DFT results

When neutral antisite yttrium on the magnesium sublattice (Y_Mg) (next to 4 Mg and 4 Y) in Ag1 Mg2 Y1 in No. 216 (32-atom supercell, elemental reference states) is calculated with HSE06 (remark: doubtful: it includes the strain energy of another functional's geometry), the formation energy is 1.05 eV.
We ran PBEsol on silver substituting for magnesium (Ag_Mg) in Ca1 Mg1 O6 Ti2 in No. 146 (site fraction 1/4) and found that its substitution energy is 6.33 eV.
When the (010) surface of PdAuBi4 in P21/c (13.6 Å film) is calculated with r²SCAN+SOC (remark: doubtful: it includes the strain energy of another functional's geometry), the surface energy is 0.38 J/m2.
We ran HISS on bismuth substituting for copper (Bi_Cu) in Ba2 Cu1 O3 in No. 71 (20% Bi substitution) (remark: doubtful: the cells may differ in a second way, such as a distortion that only some of them made, so their differences needn't come from the stated change) and found that its density of states within about 0.4 eV of the Fermi level is 0.109 states/eV per atom.
We ran r²SCAN on aluminum substituting for cobalt (Al_Co) in cubic Laves phase TiCo2 (site fraction 1/16) and found that its substitution energy is -0.85 eV.
When P substituting for C (next to 1 H) in ZnC4H2O4 in C2/c (12.5% P) is calculated with LDA (remark: doubtful), the theoretical widest gap near the Fermi level is 1.326 eV.
We ran HSE06 on neutral carbon at an interstitial site (C_i) in Hf1 Ni1 P2 in No. 129 (32-atom host supercell) (remark: doubtful: the average over energy may be far from the value at the Fermi level itself, and can even change the other way) and found that its density of states within about 0.4 eV of the Fermi level is 0.217 states/eV per atom.
We ran r²SCAN on Ni3PtAg2Cu2Al8 in Fmm2 and found that its density is 7.024 g/cm³, its mean distance to the nearest neighbour is 2.509 Å, its lattice constant a is 7.605 Å, its lattice constant b is 7.614 Å, its lattice constant c is 15.18 Å and its mean distance from Pt to its 12 nearest neighbours is 2.713 Å.